First-principles data

ligand-exchange pathway from AlHCl2 + BH3 to AlH2Cl + BH2Cl in the gas phase by collision-limit rate theory on r2SCAN-D4//ωB97X-D3(BJ) (remark: not checked against measurements; no saddle was found, and the real rate may be far lower; the pair may be trapped as a complex) -> upper bound on log10(k∞/cm³ molecule⁻¹ s⁻¹) at 100 °C -16.9, upper bound on log10(k∞/cm³ molecule⁻¹ s⁻¹) at 200 °C -15.2, upper bound on log10(k∞/cm³ molecule⁻¹ s⁻¹) at 300 °C -14.0, upper bound on log10(k∞/cm³ molecule⁻¹ s⁻¹) at 400 °C -13.2
bimolecular gas-phase insertion step GeH2 + SiH2I2 → GeH2ISiH2I by collision theory for hard spheres 5 Å across (remark: not checked against measurements; no saddle was found, and the real rate may be far lower; may be far slower at low pressure) -> upper bound on log10(k∞/cm³ molecule⁻¹ s⁻¹) at 100 °C -9.5, upper bound on log10(k∞/cm³ molecule⁻¹ s⁻¹) at 200 °C -9.5, upper bound on log10(k∞/cm³ molecule⁻¹ s⁻¹) at 300 °C -9.4, upper bound on log10(k∞/cm³ molecule⁻¹ s⁻¹) at 400 °C -9.4
gas-phase ligand exchange CoCl2 + SiH3N(CH3)2 → Co(N(CH3)2)Cl + SiH3Cl by collision-limit rate theory on PBE0-D3(BJ)//ωB97X-D3(BJ) (remark: not checked against measurements; no saddle was found, and the real rate may be far lower) -> upper bound on log10(k∞/cm³ molecule⁻¹ s⁻¹) at 100 °C -13.3, upper bound on log10(k∞/cm³ molecule⁻¹ s⁻¹) at 200 °C -12.3, upper bound on log10(k∞/cm³ molecule⁻¹ s⁻¹) at 300 °C -11.7, upper bound on log10(k∞/cm³ molecule⁻¹ s⁻¹) at 400 °C -11.2
protonolysis reaction CuCl(g) + CH3CH2OH(g) → Cu(CH3CH2O)(g) + HCl(g) by collision-limit rate theory on ωB97M-V//ωB97X-D3(BJ) (remark: this method missed its lab check on rates; no saddle was found, and the real rate may be far lower; the pair may be trapped as a complex) -> upper bound on log10(k∞/cm³ molecule⁻¹ s⁻¹) at 100 °C -27.1, upper bound on log10(k∞/cm³ molecule⁻¹ s⁻¹) at 200 °C -23.3, upper bound on log10(k∞/cm³ molecule⁻¹ s⁻¹) at 300 °C -20.9, upper bound on log10(k∞/cm³ molecule⁻¹ s⁻¹) at 400 °C -19.1
the gas-phase ligand exchange Co(tmeda)Cl2 + Al(CH3)3 → Co(tmeda)(CH3)Cl + Al(CH3)2Cl, tmeda: tetramethylethylenediamine by collision-limit rate theory on r2SCAN-D4//ωB97X-D3(BJ) (remark: not checked against measurements; no saddle was found, and the real rate may be far lower) -> upper bound on log10(k∞/cm³ molecule⁻¹ s⁻¹) at 100 °C -12.2, upper bound on log10(k∞/cm³ molecule⁻¹ s⁻¹) at 200 °C -11.4, upper bound on log10(k∞/cm³ molecule⁻¹ s⁻¹) at 300 °C -10.9, upper bound on log10(k∞/cm³ molecule⁻¹ s⁻¹) at 400 °C -10.5
the gas-phase ligand exchange Rh(CH3)2Cl + Al(CH3)3 → Rh(CH3)3 + Al(CH3)2Cl by collision theory for hard spheres 5 Å across (remark: not checked against measurements; no saddle was found, and the real rate may be far lower; one step's saddle wasn't found in DFT) -> upper bound on log10(k∞/cm³ molecule⁻¹ s⁻¹) at 100 °C -9.5, upper bound on log10(k∞/cm³ molecule⁻¹ s⁻¹) at 200 °C -9.5, upper bound on log10(k∞/cm³ molecule⁻¹ s⁻¹) at 300 °C -9.4, upper bound on log10(k∞/cm³ molecule⁻¹ s⁻¹) at 400 °C -9.4
the gas-phase protolysis InCl3 + (CH3)2NNH2 → In(CH3N(CH3)NH)Cl2 + HCl by collision-limit rate theory on CCSD(T)//ωB97X-D3(BJ) (remark: the same calculation in ωB97M-V missed its lab check on rates; no saddle was found, and the real rate may be far lower; the pair may be trapped as a complex) -> upper bound on log10(k∞/cm³ molecule⁻¹ s⁻¹) at 100 °C -20.5, upper bound on log10(k∞/cm³ molecule⁻¹ s⁻¹) at 200 °C -18.3, upper bound on log10(k∞/cm³ molecule⁻¹ s⁻¹) at 300 °C -16.9, upper bound on log10(k∞/cm³ molecule⁻¹ s⁻¹) at 400 °C -15.9
bimolecular gas-phase insertion step SiCl2 + YCl3 → Y(SiCl3)Cl2 by collision-limit rate theory on PW6B95-D3(BJ)//ωB97X-D3(BJ) (remark: the same calculation in ωB97M-V missed its lab check on rates; no saddle was found, and the real rate may be far lower; a species has a lower isomer; may be far slower at low pressure; the bond is only partly broken in the product) -> upper bound on log10(k∞/cm³ molecule⁻¹ s⁻¹) at 100 °C -9.6, upper bound on log10(k∞/cm³ molecule⁻¹ s⁻¹) at 200 °C -9.5, upper bound on log10(k∞/cm³ molecule⁻¹ s⁻¹) at 300 °C -9.5, upper bound on log10(k∞/cm³ molecule⁻¹ s⁻¹) at 400 °C -9.4
ligand-exchange pathway from Ti(CH3)2F2 + Al(CH3)3 to Ti(CH3)3F + Al(CH3)2F in the gas phase by collision-limit rate theory on PW6B95-D3(BJ)//ωB97X-D3(BJ) (remark: not checked against measurements; no saddle was found, and the real rate may be far lower) -> upper bound on log10(k∞/cm³ molecule⁻¹ s⁻¹) at 100 °C -11.4, upper bound on log10(k∞/cm³ molecule⁻¹ s⁻¹) at 200 °C -10.8, upper bound on log10(k∞/cm³ molecule⁻¹ s⁻¹) at 300 °C -10.4, upper bound on log10(k∞/cm³ molecule⁻¹ s⁻¹) at 400 °C -10.2
gas-phase reaction in which the acetylacetonate complex Ir(acac)(CO) oxidatively adds GeH4 to afford IrH(GeH3)(acac)(CO), acac: acetylacetonate by collision theory for hard spheres 5 Å across (remark: not checked against measurements; no saddle was found, and the real rate may be far lower; may be far slower at low pressure) -> upper bound on log10(k∞/cm³ molecule⁻¹ s⁻¹) at 100 °C -9.6, upper bound on log10(k∞/cm³ molecule⁻¹ s⁻¹) at 200 °C -9.5, upper bound on log10(k∞/cm³ molecule⁻¹ s⁻¹) at 300 °C -9.5, upper bound on log10(k∞/cm³ molecule⁻¹ s⁻¹) at 400 °C -9.4
the gas-phase addition Ta((CH3)3CN)(N(CH3)2)3 + HCl → Ta((CH3)3CNH)(N(CH3)2)3Cl by collision theory for hard spheres 5 Å across (remark: not checked against measurements; no saddle was found, and the real rate may be far lower; may be far slower at low pressure) -> upper bound on log10(k∞/cm³ molecule⁻¹ s⁻¹) at 100 °C -9.4, upper bound on log10(k∞/cm³ molecule⁻¹ s⁻¹) at 200 °C -9.4, upper bound on log10(k∞/cm³ molecule⁻¹ s⁻¹) at 300 °C -9.3, upper bound on log10(k∞/cm³ molecule⁻¹ s⁻¹) at 400 °C -9.3
ligand-exchange pathway from NbI5 + Al(CH3)2Cl to NbClI4 + Al(CH3)2I in the gas phase by collision-limit rate theory on ωB97M-V//ωB97X-D3(BJ) (remark: not checked against measurements; no saddle was found, and the real rate may be far lower; one step's saddle wasn't found in DFT) -> upper bound on log10(k∞/cm³ molecule⁻¹ s⁻¹) at 100 °C -9.8, upper bound on log10(k∞/cm³ molecule⁻¹ s⁻¹) at 200 °C -9.7, upper bound on log10(k∞/cm³ molecule⁻¹ s⁻¹) at 300 °C -9.7, upper bound on log10(k∞/cm³ molecule⁻¹ s⁻¹) at 400 °C -9.6
the gas-phase protolysis Co(tmeda)Cl2 + H2O2 → Co(tmeda)(OOH)Cl + HCl, tmeda: tetramethylethylenediamine by collision-limit rate theory on ωB97M-V//ωB97X-D3(BJ) (remark: this method missed its lab check on rates; no saddle was found, and the real rate may be far lower) -> upper bound on log10(k∞/cm³ molecule⁻¹ s⁻¹) at 100 °C -19.8, upper bound on log10(k∞/cm³ molecule⁻¹ s⁻¹) at 200 °C -17.7, upper bound on log10(k∞/cm³ molecule⁻¹ s⁻¹) at 300 °C -16.3, upper bound on log10(k∞/cm³ molecule⁻¹ s⁻¹) at 400 °C -15.3
the gas-phase abstraction Ta(CH3)3Cl2 + SiCl3 → Ta(CH3)3Cl + SiCl4 by collision-limit rate theory on r2SCAN-D4//ωB97X-D3(BJ) (remark: not checked against measurements; no saddle was found, and the real rate may be far lower; a second search found a slower path, over a saddle; strong spin-orbit coupling is left out) -> upper bound on log10(k∞/cm³ molecule⁻¹ s⁻¹) at 100 °C -9.6, upper bound on log10(k∞/cm³ molecule⁻¹ s⁻¹) at 200 °C -9.6, upper bound on log10(k∞/cm³ molecule⁻¹ s⁻¹) at 300 °C -9.6, upper bound on log10(k∞/cm³ molecule⁻¹ s⁻¹) at 400 °C -9.5
protonolysis reaction MoO(NH2)3Cl(g) + NH3(g) → MoO(NH2)4(g) + HCl(g) by collision-limit rate theory on CCSD(T)//ωB97X-D3(BJ) (remark: the same calculation in ωB97M-V missed its lab check on rates; no saddle was found, and the real rate may be far lower) -> upper bound on log10(k∞/cm³ molecule⁻¹ s⁻¹) at 100 °C -23.1, upper bound on log10(k∞/cm³ molecule⁻¹ s⁻¹) at 200 °C -20.2, upper bound on log10(k∞/cm³ molecule⁻¹ s⁻¹) at 300 °C -18.2, upper bound on log10(k∞/cm³ molecule⁻¹ s⁻¹) at 400 °C -16.8
gas-phase ligand exchange Sn(N(CH3)2)4 + AlCl3 → Sn(N(CH3)2)3Cl + Al(N(CH3)2)Cl2 by collision theory for hard spheres 5 Å across (remark: not checked against measurements; no saddle was found, and the real rate may be far lower; the pair may be trapped as a complex) -> upper bound on log10(k∞/cm³ molecule⁻¹ s⁻¹) at 100 °C -9.6, upper bound on log10(k∞/cm³ molecule⁻¹ s⁻¹) at 200 °C -9.6, upper bound on log10(k∞/cm³ molecule⁻¹ s⁻¹) at 300 °C -9.5, upper bound on log10(k∞/cm³ molecule⁻¹ s⁻¹) at 400 °C -9.5
protonolysis reaction Ru(NH2)2Cl2(g) + NH3(g) → Ru(NH2)3Cl(g) + HCl(g) by collision-limit rate theory on ωB97M-V//ωB97X-D3(BJ) (remark: this method missed its lab check on rates; no saddle was found, and the real rate may be far lower; the pair may be trapped as a complex) -> upper bound on log10(k∞/cm³ molecule⁻¹ s⁻¹) at 100 °C -16.1, upper bound on log10(k∞/cm³ molecule⁻¹ s⁻¹) at 200 °C -14.7, upper bound on log10(k∞/cm³ molecule⁻¹ s⁻¹) at 300 °C -13.8, upper bound on log10(k∞/cm³ molecule⁻¹ s⁻¹) at 400 °C -13.1